Sn4Mg7La3 (space group C2/m)
functional: r²SCAN
calculated band gap with spin-orbit coupling: 0.00 eV

Hf2TiNi2Pd2As4 (space group Pm)
functional: r²SCAN
calculated band gap with spin-orbit coupling: 0.00 eV